Task: estimate the r2SCAN meta-GGA result for an O atom (bonded to 2 In and 1 Ga; 3.22 Å from the defect) at an O vacancy (charge 0; the missing O was bonded to 2 In and 1 Ga; nearest metals Ga at 1.6 Å, In at 1.7 Å, In at 2.5 Å, In at 3.5 Å and In at 3.5 Å) in melt-quenched amorphous InGaZnO4 (quench rate 270 K/ps) (remark: not checked against measurements; a learned potential made the glass; with the core hole its sign may differ).
Answer: initial-state O 1s core-level binding energy shift relative to the O average in the defect-free film -0.13 eV and O 1s binding energy shift without final-state effects, relative to the same atom in the absence of the defect -0.10 eV